When the reaction O-H* + CoCp2 → O-Co(C5H5)* + CpH (CoCp2 = bis(cyclopentadienyl)cobalt) on methylated amorphous SiO2 (a model of SiOCH), with 2.8 Si-CH3 and 1.4 OH per nm² (1.45 nm² cell) is calculated with r2SCAN+rVV10 (remark: its electronic state is in doubt; one patch of a glass that a learned potential made; the slab may have a lower form), the bond distance of the new Co-O bond in the final state is 1.80 Å. When the reaction CoCp(CO)2 → Co(C5H5)(CO)* + CO (CoCp(CO)2 = dicarbonyl(cyclopentadienyl)cobalt) on Cu2O(100) slab with 5.6 bridge-bonded OH per nm² (native Cu oxide model) (1.43 nm² supercell) is calculated with r2SCAN+rVV10 (remark: a structure isn't fully relaxed), the bond distance of the new Co-O bond in the final state is 2.01 Å.